HSE06 + spin-orbit coupling predicts that n-type conduction in BaBiO(BO3) in Pnma has a Seebeck coefficient S at T = 600 K and doping concentration 1e+18 cm⁻³ of -727 uV/K, a Seebeck coefficient S at T = 600 K and doping concentration 1e+19 cm⁻³ of -530 uV/K, a Seebeck coefficient S at T = 600 K and doping concentration 1e+20 cm⁻³ of -335 uV/K and a Seebeck coefficient S at T = 600 K and doping concentration 1e+21 cm⁻³ of -157 uV/K.
r2SCAN+U + spin-orbit coupling predicts that holes in Rb2NiF6 in Fm-3m (remark: The holes are so heavy that they may hop rather than move in bands, which the calculation assumes) has a Seebeck coefficient S at T = 600 K and doping concentration 1e+18 cm⁻³ of 934 uV/K, a Seebeck coefficient S at T = 600 K and doping concentration 1e+19 cm⁻³ of 736 uV/K, a Seebeck coefficient S at T = 600 K and doping concentration 1e+20 cm⁻³ of 538 uV/K and a Seebeck coefficient S at T = 600 K and doping concentration 1e+21 cm⁻³ of 339 uV/K.
HSE06 + spin-orbit coupling gives n-type conduction in Bi2ZnO4 in C2/m a Seebeck coefficient S at T = 600 K and doping concentration 1e+18 cm⁻³ of -572 uV/K, a Seebeck coefficient S at T = 600 K and doping concentration 1e+19 cm⁻³ of -375 uV/K, a Seebeck coefficient S at T = 600 K and doping concentration 1e+20 cm⁻³ of -186 uV/K and a Seebeck coefficient S at T = 600 K and doping concentration 1e+21 cm⁻³ of -50 uV/K.
r2SCAN + spin-orbit coupling gives holes in Ti3O5(SeO3) in P1 a Seebeck coefficient S at T = 600 K and doping concentration 1e+18 cm⁻³ of 764 uV/K, a Seebeck coefficient S at T = 600 K and doping concentration 1e+19 cm⁻³ of 565 uV/K, a Seebeck coefficient S at T = 600 K and doping concentration 1e+20 cm⁻³ of 367 uV/K and a Seebeck coefficient S at T = 600 K and doping concentration 1e+21 cm⁻³ of 170 uV/K.
HSE06 + spin-orbit coupling gives n-type conduction in CuSnSeF in P4/nmm a Seebeck coefficient S at T = 600 K and doping concentration 1e+18 cm⁻³ of -582 uV/K, a Seebeck coefficient S at T = 600 K and doping concentration 1e+19 cm⁻³ of -386 uV/K, a Seebeck coefficient S at T = 600 K and doping concentration 1e+20 cm⁻³ of -204 uV/K and a Seebeck coefficient S at T = 600 K and doping concentration 1e+21 cm⁻³ of -79 uV/K.
HSE06 + spin-orbit coupling predicts that n-type conduction in elpasolite Cs2KScCl6 in Fm-3m has a Seebeck coefficient S at T = 600 K and doping concentration 1e+18 cm⁻³ of -790 uV/K, a Seebeck coefficient S at T = 600 K and doping concentration 1e+19 cm⁻³ of -592 uV/K, a Seebeck coefficient S at T = 600 K and doping concentration 1e+20 cm⁻³ of -393 uV/K and a Seebeck coefficient S at T = 600 K and doping concentration 1e+21 cm⁻³ of -193 uV/K.
r2SCAN + spin-orbit coupling predicts that electrons in ZnS2 in Pa-3 has a Seebeck coefficient S at T = 600 K and doping concentration 1e+18 cm⁻³ of -695 uV/K, a Seebeck coefficient S at T = 600 K and doping concentration 1e+19 cm⁻³ of -497 uV/K, a Seebeck coefficient S at T = 600 K and doping concentration 1e+20 cm⁻³ of -302 uV/K and a Seebeck coefficient S at T = 600 K and doping concentration 1e+21 cm⁻³ of -127 uV/K.
HSE06 + spin-orbit coupling gives n-type conduction in suredaite (PbSnS3) a Seebeck coefficient S at T = 600 K and doping concentration 1e+18 cm⁻³ of -654 uV/K, a Seebeck coefficient S at T = 600 K and doping concentration 1e+19 cm⁻³ of -457 uV/K, a Seebeck coefficient S at T = 600 K and doping concentration 1e+20 cm⁻³ of -264 uV/K and a Seebeck coefficient S at T = 600 K and doping concentration 1e+21 cm⁻³ of -93 uV/K.
HSE06 + spin-orbit coupling predicts that n-type conduction in MgF2 in Pbcn has a Seebeck coefficient S at T = 600 K and doping concentration 1e+18 cm⁻³ of -501 uV/K, a Seebeck coefficient S at T = 600 K and doping concentration 1e+19 cm⁻³ of -305 uV/K and a Seebeck coefficient S at T = 600 K and doping concentration 1e+20 cm⁻³ of -129 uV/K.
HSE06 + spin-orbit coupling predicts that holes in InSbS in C2/m has a Seebeck coefficient S at T = 600 K and doping concentration 1e+18 cm⁻³ of 564 uV/K, a Seebeck coefficient S at T = 600 K and doping concentration 1e+19 cm⁻³ of 367 uV/K, a Seebeck coefficient S at T = 600 K and doping concentration 1e+20 cm⁻³ of 181 uV/K and a Seebeck coefficient S at T = 600 K and doping concentration 1e+21 cm⁻³ of 59 uV/K.
r2SCAN + spin-orbit coupling predicts that holes in wurtzite GaN in P63mc has a Seebeck coefficient S at T = 600 K and doping concentration 1e+18 cm⁻³ of 714 uV/K, a Seebeck coefficient S at T = 600 K and doping concentration 1e+19 cm⁻³ of 516 uV/K, a Seebeck coefficient S at T = 600 K and doping concentration 1e+20 cm⁻³ of 320 uV/K and a Seebeck coefficient S at T = 600 K and doping concentration 1e+21 cm⁻³ of 141 uV/K.
HSE06 + spin-orbit coupling gives holes in AgCuO2 in C2/m a Seebeck coefficient S at T = 600 K and doping concentration 1e+18 cm⁻³ of 695 uV/K, a Seebeck coefficient S at T = 600 K and doping concentration 1e+19 cm⁻³ of 570 uV/K, a Seebeck coefficient S at T = 600 K and doping concentration 1e+20 cm⁻³ of 374 uV/K and a Seebeck coefficient S at T = 600 K and doping concentration 1e+21 cm⁻³ of 184 uV/K.